Simulation summary

Formula & Space group & System & Method & Remark & ΔEf [eV] \\
\hline
GaAl3N2As2 & Pm & neutral Ga vacancy, 32-atom cell, from the pure elements & HSE06 & doubtful: it includes the strain energy of another functional's geometry & 3.35 \\